Simulation summary

[DFT (LDA)] orthorhombic GaLaCaSi (Amm2, orthorhombic): near-Fermi-level density of states (DOS, window half-width ≈ 0.2 eV) = 0.481 states/eV per atom, average v_F = 2.981 10⁵ m/s
[DFT-PBEsol] rhombohedral ordered AlP0.5Sb0.5 (R3m, rhombohedral), external pressure of 4 GPa (remark: doubtful: two programs disagree under PBEsol): κ_l,avg (300 K) = 25.29 W/mK, lattice thermal conductivity κ_L along c at 300 K = 20.93 W/mK, mean phonon thermal conductivity κ_ph at 300 K, excluding phonon-isotope scattering = 25.57 W/mK
[DFT-PBEsol] rhombohedral Ta3ZrO6 (R-3, rhombohedral) (remark: doubtful): ⟨ε_∞⟩ = 7.218, direction-averaged n(0) = 2.687
[PET-OMat-S (machine-learned potential)] trigonal RuNb5CN5 (P3m1, trigonal) (remark: without LO-TO splitting): highest Γ-point phonon frequency = 665 cm-1
[PBEsol on HSE06 bands+SOC] cubic Ru2ZrSi (Fm-3m, cubic), -2% uniaxial strain parallel to [001]: electron mobility averaged over all directions at 300 K = 86.40 cm2/V·s, electron mobility parallel to the applied stress at 300 K = 6.858 cm2/V·s, mean electron mobility transverse to the applied stress at 300 K = 126.2 cm2/V·s, isotropically averaged hole mobility (T = 300 K) = 1446 cm2/V·s, μ_h along the stress axis at 300 K = 2433 cm2/V·s, average hole mobility perpendicular to the stress at 300 K = 953.1 cm2/V·s
[SevenNet-0+D3(BJ) (machine-learned potential)] CaZrSi2O7 (C2): E_f = -3.16 eV per atom
[TPSSh] TiAuGa (F-43m), -3.6% biaxial strain in the (001) plane, other dimensions held: calculated lowest direct bandgap = 1.242 eV
[DFT-PBEsol] ZnCd2HgS4 (P-42m) (remark: doubtful): ⟨ε_∞⟩ = 7.388, direction-averaged n(0) = 2.718
[DFT-r2SCAN] monoclinic Ni2FeTe4 (C2/m, monoclinic): minimum distance from Fe to its nearest neighbors = 2.587 Å, longest Fe–X distance (X = first-shell neighbor) = 2.819 Å
[DFT-r2SCAN] rhombohedral Ag6SrF8 (R-3, rhombohedral), +3% [1-100] uniaxial strain, lateral dimensions fixed (remark: without LO-TO splitting): highest Γ-point phonon frequency = 347 cm-1
[MACE-MPA-0 (machine-learned potential)] tetragonal Ag4O3 (I41/amd, tetragonal) (remark: without LO-TO splitting): highest Γ-point phonon frequency = 483 cm-1
[HSE06+D3(BJ)] monoclinic Pt2V2S6TeSe (Cm, monoclinic): calculated bandgap = 0.00 eV
[DFT-PBEsol] cubic AgZnPtSb (F-43m, cubic): lowest optical phonon frequency at Γ (imaginary shown as negative) = 37.02 cm-1
[WC] AgVF6 (C2/m) (remark: doubtful: it includes the strain energy of another functional's geometry): E_f = -2.26 eV per atom
[HSE12s] monoclinic RuTa5 (C2/m, monoclinic): near-Fermi-level density of states (DOS, window half-width ≈ 0.2 eV) = 0.580 states/eV per atom
[DFT-r2SCAN] monoclinic Cd3ZnMg2Se2Te4 (C2, monoclinic): average electron effective mass = 0.14 m_0